We ran HSE06@PBE on the (110) rock-salt LiCl surface in Fm-3m (t_film = 7.2 Å) and found that its conduction band minimum below the vacuum level is 1.4 eV.
When a sheet of 3R-WS₂ in R3m (1L nanosheet) is calculated with rev-vdW-DF2, the conduction band minimum below the vacuum level is 4.0 eV.
We ran HSE06@PBE on a sheet of W2MoS3Se3 in Cm (2 layers) (remark: doubtful) and found that its conduction band minimum below the vacuum level is 3.8 eV.
When a (10-10) film of InN (about 12 Å thick) is calculated with r²SCAN, the conduction band minimum below the vacuum level is 4.9 eV.
We ran r²SCAN on a sheet of rhombohedral Sc₂Se₂Te in R-3m (2-layer stack) and found that its conduction band minimum below the vacuum level is 4.6 eV.
When the (100) orthorhombic ordered Ge₀.₅Si₀.₅O₂ surface in Pmn2₁ (t_film = 8.3 Å) is calculated with GGA-PBE, the conduction band minimum below the vacuum level is 5.7 eV.
We ran GGA-PBEsol on the (101) tetragonal PtS surface in P4₂/mmc (t_film = 9.0 Å) and found that its conduction band minimum below the vacuum level is 5.1 eV.
When the (010) monoclinic GaAl₅Sb₆ surface in Cm (t_film = 6.6 Å) is calculated with PBE+D3(BJ), the conduction band minimum below the vacuum level is 4.6 eV.
When the (100) orthorhombic ordered Zr₀.₅Ti₀.₅O₂ surface in Pmn2₁ (t_film = 5.8 Å) is calculated with vdW-DF-C09, the conduction band minimum below the vacuum level is 3.3 eV.
When the (010) orthorhombic GaIn₂PAs₂ surface in Imm2 (t_film = 6.2 Å) is calculated with PBE+D3, the conduction band minimum below the vacuum level is 4.6 eV.
We ran WC on the (001) surface of rutile MnF2 in P42/mnm (6.6 Å film) (remark: not the ground state) and found that its conduction band minimum below the vacuum level is 3.0 eV.
When the (110) tetragonal ordered Mg₀.₅Zn₀.₅O surface in P4/mmm (t_film = 10.5 Å) is calculated with GGA-PBEsol, the conduction band minimum below the vacuum level is 2.9 eV.
We ran PW91 on a sheet of 3R-MoSSe in R3m (1L nanosheet) (remark: doubtful) and found that its conduction band minimum below the vacuum level is 4.4 eV.
When the (11-20) trigonal ordered MnS₀.₅Se₀.₅ surface in P3m1 (t_film = 4.0 Å) is calculated with vdW-DF2 (remark: not the ground state), the conduction band minimum below the vacuum level is 4.8 eV.
We ran PBE0@PBE on the (100) orthorhombic BiAgSCl₂ surface in Cmcm (t_film = 6.0 Å) and found that its conduction band minimum below the vacuum level is 3.6 eV.
When a sheet of Bi₂Te₃ is calculated with PBE+D3(BJ), the conduction band minimum below the vacuum level is 4.5 eV.
When the (101) defect stannite In₂ZnSe₄ surface (t_film = 15.7 Å) is calculated with PBE+D3, the conduction band minimum below the vacuum level is 4.9 eV.
When the (10-10) 6H-ZnS surface (t_film = 7.8 Å) is calculated with HSE06@PBE, the conduction band minimum below the vacuum level is 3.9 eV. When ZnS (phase not stated) is measured, the electron affinity is 3.9 eV (300 K).
When the (001) monoclinic PdPtTe₄ surface in P2₁/c (t_film = 6.6 Å) is calculated with r²SCAN, the conduction band minimum below the vacuum level is 4.7 eV.
We ran HSE03 on the (100) surface of ZrO2 in P42/nmc (10.9 Å film) (remark: doubtful: the cells may differ in a second way, such as a distortion that only some of them made, so their differences needn't come from the stated change) and found that its conduction band minimum below the vacuum level is 2.0 eV. In the lab, ZrO2 (phase not stated) shows an electron affinity of 2.5 eV.
We ran HSE06@PBE on the (110) tetragonal BSbO₄ surface in I4₁/amd (t_film = 6.7 Å) and found that its conduction band minimum below the vacuum level is 6.2 eV.
When a sheet of ordered InTe₀.₅Se₀.₅ is calculated with GGA-PBEsol (remark: doubtful), the conduction band minimum below the vacuum level is 4.2 eV.
We ran HSE06@PBE on a (100) film of Al2O3 (about 12 Å thick, with In for the outermost Al) and found that its conduction band minimum below the vacuum level is 3.1 eV.
We ran GGA-PBE on the (110) zinc-blende MgSe surface (t_film = 4.2 Å) and found that its conduction band minimum below the vacuum level is 3.5 eV.
We ran r2SCAN+rVV10 on a sheet of BN in Fmm2 (4 layers) and found that its conduction band minimum below the vacuum level is 1.7 eV. When BN (cubic, F-43m) is measured, the electron affinity is -0.3 eV.
We ran r2SCAN+D4 on the (10-10) wurtzite CdTe surface (t_film = 8.1 Å) and found that its conduction band minimum below the vacuum level is 3.7 eV. As measured, CdTe (F-43m) has an electron affinity of 4.4 eV (approximate value).
We ran PBE+D3(BJ) on the (010) monoclinic ZnMg₂O₃ surface in C2/m (t_film = 4.5 Å) and found that its conduction band minimum below the vacuum level is 4.2 eV.
We ran RPBE on the (110) gamma-CuBr surface in F-43m (t_film = 15.8 Å) and found that its conduction band minimum below the vacuum level is 3.7 eV.
When the (10-10) surface of wurtzite CdSe in P63mc (7.4 Å film) is calculated with DFT-LDA, the conduction band minimum below the vacuum level is 4.6 eV. Experimentally, CdSe (P63mc) has an electron affinity of 4.95 eV (approximate value).
When a sheet of trigonal ordered GaSe₀.₅S₀.₅ in P3m1 (3-layer stack) is calculated with r²SCAN (remark: doubtful), the conduction band minimum below the vacuum level is 3.9 eV.
When a sheet of Bi4SSeTe4 in C2/m (1 layer) is calculated with DFT-LDA, the conduction band minimum below the vacuum level is 4.5 eV.
We ran revTPSS on the (110) tetragonal ordered Al₀.₅In₀.₅N surface in P4/mmm (t_film = 6.6 Å) and found that its conduction band minimum below the vacuum level is 3.3 eV.